| Compound | Space group | System | Theory | Remark | Result |
|---|---|---|---|---|---|
| bare Mo(110) | - | band of the antisymmetric deformation of CH3 bonded to Ga (2 modes per cell) at the reacting site after the step GaMe3 → GaMe2* + Me*, 1.1 nm² cell | rev-vdW-DF2 | such values missed their lab check in r2SCAN+rVV10; the product may have lower forms | intensity-weighted band center in the harmonic approximation 1392 cm^-1 |
| a shorted capacitor of wurtzite Al0.67Sc0.33N (0001) between Pt(111) electrodes | - | 8 cation planes thick, ordered alloy with zigzag chains of the rarer cation, fcc Pt strained to fit the film, abrupt single-domain model, with 1 N removed and 1 O added for each outermost cation at its top interface | PBEsol with a finer k-mesh on r²SCAN+rVV10 geometries | not checked against measurements | areal energy difference ΔE/A (polarised up minus polarised down) 0.04 J/m² |
| β-Ga2O3 | C2/m | Ir on Ga's site, charge +2, spin 1, on the Ga site with 6 O at a mean 2.00 Å, about Cs symmetry, nucleus: O with 1 Ir at 1.91 Å and 2 Ga at 1.92 Å, 1.91 Å from the atom with the most spin | PBEsol on HSE06 geometries | - | ¹⁷O isotropic hyperfine coupling constant -5.74 MHz; uniaxial hyperfine constant b of the oxygen-17 nucleus (A∥ = a + 2b) -12.3 MHz; ¹⁷O NQCC 4.91 MHz; site spin magnetisation (Voronoi-cell integration) 0.217 electrons |
| amorphous Al₂O₃/amorphous InGaZn₄O₇ heterostructure | - | added N atom (bonded to 1 N at 1.16 Å and 1 Zn at 2.21 Å with an angle of 126°; 0.7 Å into the amorphous Al2O3 from the interface) at an O vacancy with 2 N in place of 2 O beside it (charge +5; spin moment 1 μB; 0.9 Å into the amorphous Al2O3 from the interface) in a stack | HSE06 | one small model of the interface; includes a wider rearrangement of the stack; atoms move off their sites | IAO partial charge on N in the ground state -0.22 e |
| reaction Rh(MeCp)(chd)* + H* → Rh(chd)* + MeCpH* on Rh(100) | - | MeCpH: 1-methylcyclopentadiene, chd: 1,3-cyclohexadiene | harmonic transition-state theory on rev-vdW-DF2 | this method missed its lab check on barriers; an adsorbed state has a lower form, perhaps behind a barrier; the path may rise further; only an estimate, as no saddle converged | log10(k_f/s⁻¹) at 200 °C, per site at unit coverages 10.7; log10(k_f/s⁻¹) at 300 °C, per site at unit coverages 11.0; log10(k_f/s⁻¹) at 400 °C, per site at unit coverages 11.3 |
| α-cristobalite SiO₂(101) surface with 4.9 single silanol groups per nm² | - | band of the rock of CH3 bonded to N (mixed with the antisymmetric deformation of CH3 bonded to N; the higher in wavenumber of 2 such; 3 modes per cell) at the reacting site after the step Al-O-H* + Hf(NMe2)4 → Al-O-Hf(NMe2)3* + HNMe2 (earlier: AlMe3 monomer binds at O-H and loses Me as CH4, then H2O replaces the grafted group's Me with OH, releasing CH4 (twice)), 1.6 nm² surface cell | r²SCAN+rVV10 | such values missed their lab check in r2SCAN+rVV10; the product may have lower forms | minimum harmonic wavenumber among the band's modes 1254 cm^-1; max. harmonic freq. in the band 1282 cm^-1 |
| Ti₂N | P4₂/mnm, #136 | Br trapped at a vacancy of Ti, Br coordinated by 4 N and 5 Ti, vacancy formation energy included, Br referenced to Br₂ gas and removed Ti to elemental Ti | r2SCAN | not checked against measurements | solution energy without ZPE correction 4.18 eV; dissolution energy including zero-point vibrational energy 4.21 eV |
| aqueous cleavage of the Si-B bond of SiF3-BH3⁻ (a cluster model of boron-doped silicon) by water | - | associative reaction in pure water with 3 more waters included explicitly | LC-ωPBE-D3(BJ)/SMD//B3LYP-D4 | this method missed its lab check | free energy of activation ΔG_act (25 °C, max. rise from reactants or any prior minimum) 136.2 kJ mol⁻¹; log10 of the Eyring rate constant per bond (s⁻¹) in pure water at 25 °C -11.1 |
| gaseous Cu(nacnac)(SMe2) | - | name: (dimethyl sulfide)(N,N'-dimethyl-2,4-pentanediiminato)copper | binary-encounter-Bethe (BEB) theory on G0W0 levels//ωB97X-D3(BJ) | not checked against measurements | σ_max (total electron-impact ionization) 39.2 Å²; electron impact energy at maximum σ_ion 78 eV |
| 4H-SiC | P63mc | F on C's site next to P on C's site, 4H polytype, charge +1, spin 1/2, on the quasi-cubic site of C and the quasi-cubic site of C, about C1 symmetry, nucleus: Si with 4 C at 1.87 to 1.90 Å, 2.98 Å from the atom with the most spin | HSE06 | the isotropic part lacks core polarization | A_iso(²⁹Si) -23.0 MHz; anisotropic ²⁹Si hyperfine constant b (A∥ = a + 2b) -1.11 MHz |
| a free-standing (101) film of 8 cation layers cut from polar orthorhombic (Pca21) HfO2 | - | polar axis c, at -1.5% biaxial strain, bare | r²SCAN on r²SCAN+rVV10 geometries | not checked against measurements; includes the effect of the field from its faces' net charge; it may have no barrier to the lower form; only metastable | (E_slab − N·E_bulk)/(2A), with E_bulk at the same strain as the slab 2.138 J/m²; excess energy over the strain-free bulk monoclinic polymorph (P21/c) 677.1 meV per cation |
| amorphous In-Zn oxide (In:Zn = 1:3) | - | O atom (neighbours Zn at 2.01 Å (which has 4 O), Zn at 2.01 Å (5 O), In at 2.09 Å (5 O), Zn at 2.10 Å (4 O)), defect-free, quenched sample 6, 1 eV broadening, energy scale calibrated to ZnO's measured peak | r²SCAN with a full core hole | not checked against measurements; a learned potential made the glass | O K-edge absorption cross section at the 1st of 4 peaks 1.09 Mb; σ_peak (O K-edge, 2nd of 4 peaks) 0.71 Mb; peak absorption cross section σ_peak at the oxygen K edge (3rd peak out of 4) 0.50 Mb; O K-edge NEXAFS peak height (absolute cross section, 4th of 4 peaks) 0.47 Mb |